First-principles data

Ge(100)-(2×1), with one H on each dimer atom, etch step (*Ge)2(*GeH)GeH + HCl(g) → (*Ge)(*GeH)GeHCl + *GeH (HCl breaking the Ge-Ge back bond), 1.28 nm² cell by r2SCAN+rVV10 => dipole change Δμ per cell along the outward surface normal (TS minus starting surface) -0.22 e Å, q_Hirshfeld(reacting Cl, TS) -0.27 e, q_Hirshfeld(reacting H, TS) -0.04 e, outward dipole moment of the cell with the products adsorbed, relative to the unreacted surface -0.21 e Å
H-covered Si(001)-2×1, reaction GeCl2(g) + H* → GeHCl2* (insertion in a surface bond) at a surface Ge atom next to Ge, 2.36 nm² cell by r2SCAN+rVV10 => outward dipole change Δμ per cell (TS − initial surface) -0.46 e Å, net charge on the reacting H atom from Hirshfeld population analysis of the transition state -0.09 e, change in the cell's outward dipole (with the products adsorbed, from the surface before the step) -0.41 e Å
otherwise Cl-covered Si(001)-2×1, reaction SiH3Cl(g) → SiH2Cl* + H* (dissociative adsorption) at the two atoms of one dimer (bare Si and bare Si), 2.36 nm² cell by r2SCAN+rVV10 => outward dipole change Δμ per cell (TS − initial surface) 0.02 e Å, net charge on the reacting H atom from Hirshfeld population analysis of the transition state -0.05 e, change in the cell's outward dipole (with the products adsorbed, from the surface before the step) 0.00 e Å
β-Si₃N₄(0001) (NH₂: 6.0 nm⁻², NH: 6.0 nm⁻²), etch step (*N)2(*NH)Ge(NH2) + HF(g) → (*N)2(*NH)GeF + NH3(g) (HF replacing NH2; Ge in place of the reacting Si atom), 1.50 nm² supercell by r2SCAN+rVV10 => change in supercell dipole along the outward surface normal, from the pre-reaction surface to the post-reaction surface free of gaseous products -0.19 e Å